{"compound": "RuAlSb", "space_group": "Cmce", "method": "r2SCAN+rVV10", "compression modulus [GPa]": 127}